PET-OMat-S (machine-learned potential) gives In4BAs5 [R3m] a bulk modulus B of 54 GPa. Hartree-Fock predicts that Pb2AlNbO6 [I4/m] has a bulk modulus B of 197 GPa. MEAM (force field) gives CrCoNi3 [Cm] a bulk modulus B of 191 GPa. PET-MAD-S 1.6 (machine-learned potential) gives MgCd3Te3Se [Pm] a bulk modulus B of 39 GPa. HISS predicts that RbCdIrBr5Cl [P1] has a bulk modulus B of 16 GPa. PBEsol predicts that Ba2Pt2RhAuB4 [C222] has a bulk modulus B of 90 GPa. PBEsol predicts that In4Al3As2Bi5 [R3m] has a bulk modulus B of 43 GPa. PBEsol gives Ni3Ag2AuIn6 [R-3] a bulk modulus B of 92 GPa.